(101)-oriented alpha-cristobalite SiO2 with 4.9 Q3 Si-OH surface sites per nm², band of the bend of CH bonded to two C and Hf (the highest in wavenumber of 4 such; 2 modes per cell) at the reacting site after the step O-H* + Hf(MeCp)2Me(OMe) → O-Hf(MeCp)2Me* + MeOH, 1.6 nm² surface cell | r2SCAN+rVV10 (remark: the product may have lower forms) | contribution of the assigned motion to the band 80 %
bare α-Al2O3(0001), band of the rock of CH3 bonded to Si (mixed with the antisymmetric Si-C stretch of CH3 bonded to Si; the 2nd highest in wavenumber of 4 such; one mode per cell) at the reacting site after the step SiMe3Cl → SiMe3* + Cl*, 1.4 nm² cell | r2SCAN+rVV10 (remark: other bonds also changed, which the equation doesn't show; the product may have lower forms) | contribution of the assigned motion to the band 55 %